Computed values

* (100)-oriented monoclinic Bi1 Br5 Sr4 surface (C2/m), 9.2-Å-thick slab: GGA-PBEsol electron affinity χ 2.07 eV
* rhombohedral Ac1 Fe1 O6 Pb2 (R3): r²SCAN largest local magnetic moment (spin contribution) 4.034 μ_B
* (10$\bar{1}$0)-oriented trigonal Al1 Hf2 Mg1 Ni4 surface (P$\bar{3}$m1), 3.6-Å-thick slab: DFT-LDA electron work function 3.62 eV
* cubic Cu1 Rh2 Si1 (Fm$\bar{3}$m): r²SCAN mean density of states in a window of roughly ±0.4 eV centred on E$_{F}$ 0.417 states/eV per atom
* (001)-oriented orthorhombic Mn3 P1 surface (Cmcm), 5.2-Å-thick slab: HSE (remark: not the ground state) net spin moment 3.15 μ_B/atom
* monoclinic Pt1 Te6 V2 (C2/m), atomically thin sheet, 2 ML: r2SCAN+D3(BJ) net spin moment 0.35 μ_B/atom
* tetragonal Ba1 Cr1 O4 (I4$_{1}$/amd): GGA-PBEsol static k value 8.3
* Hf1 Mn3 Ta2, (110)-oriented film, approx. thickness 9 Å, Re instead of the outermost Mn: GGA-PBEsol calculated band gap 0.00 eV
* TiSiO4 (F-43m): GGA-PBEsol static k value 4.9 [experimental value: Ti0.5Si0.5O2 (alloy): static permittivity 23 (sol-gel film calcined at 600 C, 0.5 kHz to 13 MHz, approximate)]
* In2 Po5, Zn substituting for In (Zn$_{In}$) in a sheet, substituted fraction x = 1/10: HSE (remark: doubtful) net magnetic moment of the simulation cell (spin only) 1 μ_B
* tetragonal ordered Cs$_{0.5}$Rb$_{0.5}$MgSb (P4mm), neutral missing Cs atom (V$_{Cs}$), supercell size: 24 atoms, reference: pure elements: HSE (remark: doubtful: it includes the strain energy of another functional's geometry) E$_{form}$ 2.05 eV
* (100)-oriented tetragonal As1 F2 O1 Sb1 Sr2 Ti2 surface (I4mm), 4.0-Å-thick slab: HSE calculated minimum direct band gap 0.518 eV